Calculations on the reaction Ru(PF3)5(g) + 5/2 O2(g) → Ru(s) + 5 POF3(g) with ωB97M(2) with measured sublimation enthalpies (remark: the same calculation in ωB97M-V missed its lab check) yield a reaction enthalpy at 298 K of -11.95 eV.
With CCSD(T) with measured sublimation enthalpies, we obtain for the reaction 3 MoO2F2(g) + 4 CO(g) → Mo(s) + 2 MoOF3(g) + 4 CO2(g) a reaction enthalpy at 298 K of -1.51 eV.